Simulation summary

Task: estimate the LDA result for Rb₂AgAuTe₂ in No. 187 (using the K₂AgAuTe₂ cell parameters).
Answer: D(E) averaged from about 0.2 eV below to about 0.2 eV above E_F 0.031 states/eV per atom

Q: What does LDA give for CdTi₂Mo in No. 123?
A: The formation energy is -0.18 eV per atom.

Task: estimate the r²SCAN result for Cs5AgO2Te in P4/mmm.
Answer: unit cell dimension a 5.969 Å, unit cell dimension c 9.908 Å, ρ 4.384 g cm⁻³, avg. NN distance r_NN 2.773 Å and mean Cs–neighbor distance (2 nearest neighbors) 2.989 Å

Task: estimate the SevenNet-l3i5 (machine-learned potential) result for NiCoGe2Si2 in R3m (remark: without LO-TO splitting).
Answer: maximum zone-center phonon frequency (no LO-TO splitting) 359 1/cm

Q: What does r²SCAN+D3(BJ)-ATM give for ZrTiGe₂O₈ in No. 82 (remark: doubtful: it includes the strain energy of another functional's geometry)?
A: The energy relative to the composition-weighted average of ZrGeO₄ and TiGeO₄ in their I41/a forms is 18.10 meV atom⁻¹.

Task: estimate the LDA result for TiGeO₄ in No. 119 (-1% (001) biaxial strain).
Answer: computed lowest direct bandgap 2.606 eV

Task: estimate the rVV10 result for Ge3S5Te in P31m.
Answer: lowest zone-centre optic mode frequency (negative when imaginary) 71.17 1/cm

Task: estimate the SevenNet-l3i5 (machine-learned potential) result for ordered MoGe₀.₂₅Si₁.₇₅ in No. 25.
Answer: B_0 205 GPa